Computed values

HSE06 run on hexagonal BiInO2 [P63/mmc, #194], -1.2% (11-20) biaxial strain finished: calculated band gap = 0.00 eV
r2SCAN+rVV10 run on cubic AlPtHfLi [F-43m, #216] finished: volume = 15.4 Å³ per atom
r2SCAN run on Hf2NbV5S12 [P1], +1.2% biaxial strain in the (001) plane finished: volume = 20.2 Å³ per atom
PET-OMat-S (machine-learned potential) run on orthorhombic GaNi2Cu2Zr [Imm2, #44], +1% (001) biaxial strain finished: volume = 13.6 Å³ per atom